Simulation summary

Compound & Symmetry & Functional & Mean atomic volume [A^3/atom] \\
\hline
Sr3RuO5 & P63/mmc & r²SCAN & 16.1 \\
HfW2O6 & P42/mnm & r²SCAN & 11.6 \\
ordered Mg$_{0.5}$Zn$_{0.5}$Se & Pmn2$_{1}$, #31 & r2SCAN+rVV10 & 24.2 \\
Ti$_{3}$WN$_{6}$ & Cm, #8 & r²SCAN & 12.9 \\
Ba$_{2}$Ni$_{3}$ & P$\bar{3}$m1, #164 & r²SCAN & 27.8 \\
Hf$_{3}$Te$_{5}$ & C2/m, #12 & r2SCAN+rVV10 & 28.6 \\
Li$_{5}$Nb$_{2}$O$_{8}$ & P1, #1 & r²SCAN & 10.5 \\
Cu$_{5}$NiSc$_{6}$O$_{13}$ & P$\bar{6}$m2, #187 & r2SCAN+U & 12.4 \\